DFT results

Crystal & Symmetry & System & Functional & Result \\
\hline
Pt$_3$Pd & P6$_3$/mmc & - & r2SCAN meta-GGA & lattice constant a 5.478 Å; c 4.697 Å; mass per unit volume 18.82 g/cm3; nearest-neighbor distance averaged over all atoms 2.734 Å; shortest interatomic distance d$_{min}$ 2.732 Å \\
CdHg2ZnTe4 & P-42m & Mg substituting for Zn, 1 in 4 & r2SCAN meta-GGA & lattice constant a 6.480 Å; c 6.457 Å; mean dopant-site bond length (CN = 4) 2.798 Å; relative change in volume per atom 1.043 % \\
Y2ZrN3 & P-3m1 & - & r2SCAN meta-GGA & lattice constant a 3.367 Å; c 8.319 Å; mass per unit volume 6.325 g/cm3; nearest-neighbor distance averaged over all atoms 2.358 Å; shortest interatomic distance d$_{min}$ 2.315 Å \\
Ca3PtGa3Sn2 & P31m & In substituting for Sn, 1 in 6 & r2SCAN meta-GGA & lattice constant a 7.271 Å; c 4.429 Å; mean dopant-site bond length (CN = 9) 3.060 Å; relative change in volume per atom 0.205 % \\
Ga$_7$AlP$_4$As$_4$ & R3m & Cd atom occupying a Ga lattice site (site 2 of 7), x_Cd = 14.3% & r2SCAN meta-GGA & lattice constant a 3.924 Å; c 79.10 Å; mean dopant-site bond length (CN = 4) 2.629 Å; relative change in volume per atom 2.252 % \\
InSiTe$_3$ & P-31m & - & r2SCAN+rVV10 & lattice constant a 7.076 Å; c 7.212 Å \\
V3Ga2N & P4132 & B substituting for N, 1 in 4 & r2SCAN meta-GGA & lattice constant a 6.591 Å; mean dopant-site bond length (CN = 6) 2.133 Å; relative change in volume per atom 1.543 % \\
molybdenum monoarsenide & P-6m2 & - & r2SCAN meta-GGA & lattice constant a 3.350 Å; c 3.328 Å; mass per unit volume 8.773 g/cm3; nearest-neighbor distance averaged over all atoms 2.551 Å; mean interatomic distance between arsenic and its 6 nearest neighbouring atoms 2.551 Å \\